Simulation summary

ωB97M(2) with measured sublimation enthalpies run on reaction MoCp(CO)2(NO)(g) + 3 O2(g) → Mo(s) + 3 CO2(g) + HCN(g) + 3 CO(g) + 2 H2(g) (remark: the same calculation in ωB97M-V missed its lab check) finished: ΔrH(298 K) = -11.46 eV
CCSD(T) with measured sublimation enthalpies run on reaction Ru(dmpd)2(g) + 14 HCOOH(g) → Ru(s) + 28 CO(g) + 25 H2(g), dmpd: 2,4-dimethylpentadienyl finished: ΔrH(298 K) = 20.73 eV